When thermal ALD of Cu onto Cu(111) with alternating Cu(P(CH₃)₃)(acac) and SiH₄ pulses, precursor first (doses: 10 Pa for 2 s then 100 Pa for 10 s, with 5 s purges, acac: acetylacetonate) is calculated with a mean-field microkinetic model on optB88-vdW//rev-vdW-DF2 (worse than guessing on published processes) (remark: this model missed its lab check; the model has no sink for the precursor's carbon, so any that stays limits growth; no growth of Cu, with solid SiO2 favoured; that may be false, as this functional puts deposition too far uphill; a gap in growth may be false, as a full layer can jam in the model), the net number of Cu atoms deposited per unit area per cycle at 400 °C is 0.00 atoms/nm².